At the r2SCAN meta-GGA level, TaAg2 [P6422] shows a calculated density of 12.59 g/cm³, an average distance from each atom to its closest neighbor of 2.800 angstrom, an a-axis lattice constant of 4.934 angstrom, a lattice constant c of 7.444 angstrom and a ⟨d⟩ from the Ag site to its 10 NNs of 2.852 angstrom.

According to r2SCAN+D3(BJ), trigonal VHfSe₂Te₂ [P3m1] has a calculated density of 6.980 g/cm³, an average distance from each atom to its closest neighbor of 2.671 angstrom, an a-axis lattice constant of 3.719 angstrom and a ⟨d⟩ from the V site to its 6 NNs of 2.641 angstrom.

At the r2SCAN meta-GGA level, orthorhombic Zn₄Sr₂Ba [Immm] shows a calculated density of 4.531 g/cm³, an average distance from each atom to its closest neighbor of 2.961 angstrom, an a-axis lattice constant of 4.501 angstrom, a b-axis length of 4.625 angstrom, a lattice constant c of 20.22 angstrom and a d_avg (Zn site to first-shell neighbours) of 2.678 angstrom.

According to DFT (PBEsol), hexagonal VLiTe₂ [P6₃/mmc] has a calculated density of 6.234 g/cm³, an average distance from each atom to its closest neighbor of 2.731 angstrom, an a-axis lattice constant of 3.631 angstrom, a lattice constant c of 14.61 angstrom and a ⟨d⟩ from the V site to its 6 NNs of 2.680 angstrom.

At the DFT (PBEsol) level, Li2CdSn [Fm-3m] shows a calculated density of 5.624 g/cm³, an average distance from each atom to its closest neighbor of 2.864 angstrom, an a-axis lattice constant of 6.614 angstrom and a ⟨d⟩ from the Sn site to its 8 NNs of 2.864 angstrom.

At the DFT (PBEsol) level, tetragonal RhPt₄CrP [P4/mmm] shows a calculated density of 15.80 g/cm³, an average distance from each atom to its closest neighbor of 2.513 angstrom, an a-axis lattice constant of 3.863 angstrom, a lattice constant c of 6.804 angstrom and a ⟨d⟩ from the Rh site to its 12 NNs of 2.733 angstrom.

At the HSE06 hybrid DFT level, Li2PbSnS2Se2 [P-42m] (P2 order with 67% unlike pairs) shows a calculated density of 4.886 g/cm³, an average distance from each atom to its closest neighbor of 2.539 angstrom, an a-axis lattice constant of 6.729 angstrom and a lattice constant c of 8.434 angstrom.

According to r2SCAN meta-GGA, cubic IrMn₂Cr [Fm-3m] (remark: doubtful: the run may have ended in a false, metastable or unconverged electronic or spin state) has a calculated density of 10.09 g/cm³, an average distance from each atom to its closest neighbor of 2.665 angstrom, an a-axis lattice constant of 6.155 angstrom and a ⟨d⟩ from the Ir site to its 8 NNs of 2.665 angstrom.

At the r2SCAN meta-GGA level, NaCrHfTe4 [Cm] (spins alternating (010) planes) shows a calculated density of 5.772 g/cm³ and an average distance from each atom to its closest neighbor of 2.856 angstrom.

At the r2SCAN meta-GGA level, tetragonal Ru₄RhHf₅ [P4/mmm] shows a calculated density of 13.82 g/cm³, an average distance from each atom to its closest neighbor of 2.788 angstrom, an a-axis lattice constant of 3.237 angstrom, a lattice constant c of 16.05 angstrom and a ⟨d⟩ from the Ru site to its 8 NNs of 2.795 angstrom.

According to r2SCAN meta-GGA, tetragonal HgS [P4₂/mnm] has a calculated density of 7.027 g/cm³, an average distance from each atom to its closest neighbor of 2.518 angstrom, an a-axis lattice constant of 7.212 angstrom, a lattice constant c of 4.227 angstrom and a shortest Hg–X distance (X any atom) of 2.518 angstrom. When HgS (cinnabar, P3121) is measured, the density is 8.2 g/cm³.

According to r2SCAN+rVV10, monoclinic PtZr₃S₆Se₂ [C2/m] has a calculated density of 5.074 g/cm³, an average distance from each atom to its closest neighbor of 2.520 angstrom, an a-axis lattice constant of 24.05 angstrom, a b-axis length of 3.673 angstrom, a lattice constant c of 6.263 angstrom and a lattice angle β of the conventional cell of 104.4 °.

At the r2SCAN meta-GGA level, tetragonal Pb₃PtBa [I4mm] shows a calculated density of 10.54 g/cm³, an average distance from each atom to its closest neighbor of 2.940 angstrom, an a-axis lattice constant of 5.094 angstrom, a lattice constant c of 11.58 angstrom and a ⟨d⟩ from the Pt site to its 5 NNs of 2.770 angstrom.

At the r2SCAN meta-GGA level, NiIr2Cu5 [Pmmm] shows a calculated density of 12.89 g/cm³, an average distance from each atom to its closest neighbor of 2.573 angstrom, an a-axis lattice constant of 2.589 angstrom, a b-axis length of 5.198 angstrom, a lattice constant c of 7.287 angstrom and a ⟨d⟩ from the Ir site to its 12 NNs of 2.588 angstrom.

At the DFT (PBEsol) level, Ni2In [C2/m] shows a calculated density of 9.498 g/cm³, an average distance from each atom to its closest neighbor of 2.462 angstrom, an a-axis lattice constant of 9.011 angstrom, a b-axis length of 3.727 angstrom, a lattice constant c of 5.292 angstrom and a lattice angle β of the conventional cell of 114.0 °.

At the HSE06 hybrid DFT level, tetragonal Li₅PO [P4/mmm] shows a calculated density of 1.772 g/cm³, an average distance from each atom to its closest neighbor of 2.258 angstrom, an a-axis lattice constant of 3.704 angstrom, a lattice constant c of 5.578 angstrom and a ⟨d⟩ from the O site to its 8 NNs of 2.163 angstrom.